Calculations on an In atom (neighbours O at 2.03, 2.17, 2.18, 2.18 and 2.20 Å; nearest metal Zn at 2.77 Å; 2.17 Å from the defect) at an O vacancy (charge +1; the missing O was bonded to 1 In, 1 Ga and 1 Zn; nearest metals Zn at 1.7 Å, Ga at 2.0 Å, In at 2.2 Å, Ga at 2.8 Å and Zn at 3.5 Å) in amorphous InGaZnO_x (In/Ga/Zn molar ratio 2/1/1) with HSE06 on r²SCAN geometries (remark: a learned potential made the glass; it may ionize in a larger cell; this form is never the stable one in HSE06) yield a s-orbital spin population in the atom's PAW sphere of 0.023 electrons, a p-projected spin density integrated over the atomic PAW sphere of 0.031 electrons and a spin-up minus spin-down d occupation in the atom's PAW sphere of 0.016 electrons.

Calculations on the gas-phase reaction WO2I2 + NH3 → WO2I(NH2) + HI with transition-state theory on PBE0-D3(BJ) (remark: not checked against measurements; the barrier from the reactants' complex may be much higher) yield a log10 of the effective first-order rate constant in s⁻¹ for 100 Pa of coreactant at 200 °C of -4.0, a log10 of the effective first-order rate constant in s⁻¹ for 100 Pa of coreactant at 300 °C of -2.9 and a log10 of the effective first-order rate constant in s⁻¹ for 100 Pa of coreactant at 400 °C of -2.0.

Calculations on the band of the C-C stretch of CH bonded to two C and Hf (mixed with the skeletal bend at Hf bonded to five C, two N and O; the lower in wavenumber of 2 such; one mode per cell) at the reacting site before the step O-H* + O-Hf(C5H5)(NMe2)2* → (O)2Hf(C5H5)(NMe2)* + HNMe2 (earlier: HfCp(NMe2)3 binds at O-H and loses NMe2 as HNMe2) on SiO$_2$ (amorphous, surface OH: 4.1 nm⁻²) (1.5 nm² cell) with DFT (PBEsol) (remark: one small patch, and a learned potential made the glass) yield an average length of the bonds undergoing the stretching vibration of 1.419 Å.

With PBE0-D3(BJ)/SMD//B3LYP-D4, we obtain for the aqueous cleavage of the Zn-O bond of Zn(OH)(H2O)2-OSn(OH)3 (a cluster model of an oxide of In, Ga, Zn or Sn, such as IGZO or ITO) by F⁻ (3 further explicit waters, etchant at 1 mol/L, a path on which the metal first binds the new group) (remark: this method missed its lab check; the metal has fewer neighbors than in many solids, so may react far more easily than its film; the metal may hold too few waters; ωB97M-V's barriers on metals are below measured ones; forms with a further bridge, which can be much lower, were left out) an effective activation Gibbs energy at 25 °C (maximum rise above the lowest preceding minimum, reactants included) of 35.0 kJ/mol and a base-10 logarithm of the per-bond Eyring rate in s⁻¹ at 25 °C and an etchant concentration of 1 mol L⁻¹ of 6.7.